Computed values

[r2SCAN+U] K2LiCuF6 (Fm-3m): atomic volume = 12.3 Å³ per atom
[r2SCAN meta-GGA] As2 Ni1 O4 (P4₂/mbc): atomic volume = 13.7 Å³ per atom
[r2SCAN+rVV10] B2 O12 Pb6 W1 (Cmcm): mass density = 8.05 g/cm³, decomposition energy ΔEd (compound minus competing phases) = 2 meV atom⁻¹, E_coh = 5.38 eV/atom [experimental value: density = 7.948 g/cm³ (calculated from crystal cell)]
[r2SCAN+rVV10] Mg3 Mo1 O6 (R3): ε(0) = 16.7